DFT results

Crystal	Case	Functional	Remark	ΔE_mix vs. isostructural 2D GeTiO3 and 2D MgTiO3 [meV per atom]
MgGeTi2O6	sheet	HSE	doubtful: it includes the strain energy of another functional's geometry	-35.83